First-principles data

Si: the Si(001) surface with 1 B, 1 P, 1 Si and 1 H added, structure ab4b00 by PBEsol => net change in energy since the start -2.55 eV